γ-CuMoO4 [P-1]; Boltzmann equation in r2SCAN+U; proportion of κ<sub>lat</sub> due to intermode phonon tunnelling at 300 K (Boltzmann transport, r²SCAN+U) 19.54 %; average frequency-normalised phonon broadening at 300 K from r2SCAN+U Boltzmann transport calculations 2.81 %
Zr<sub>4</sub>Ga<sub>2</sub>S [C2/m]; DFT (r2SCAN); ΔE<sub>f</sub> -0.95 eV atom⁻¹